Calculated properties

C2H2 on the Al-precovered (12.8 atoms nm⁻²), Al/Ni-terminated NiAl(110) surface, 0.94 nm² cell; rev-vdW-DF2; shortest adsorbate-to-substrate C–Al bond distance 1.99 Å; C–H bond distance in the adsorbate 1.10 Å; adsorbate C–C bond length 1.46 Å
CH2OH adsorbed on Al-terminated Al3Ti(110); rev-vdW-DF2; shortest adsorbate-to-substrate C–Al bond distance 2.05 Å; shortest adsorbate-to-substrate O–Al bond distance 1.94 Å; C–H bond distance in the adsorbate 1.10 Å; C–O bond distance in the adsorbate 1.51 Å; O–H bond distance in the adsorbate 0.98 Å
C2H4 adsorbed on Al-terminated RuAl(100) with 9.3 × 10¹⁴ atoms/cm² of predeposited Al, 1.07 nm² cell; rev-vdW-DF2; shortest adsorbate-to-substrate C–Al bond distance 2.00 Å; longest intra-adsorbate C-H bond length 1.11 Å; adsorbate C–C bond length 1.53 Å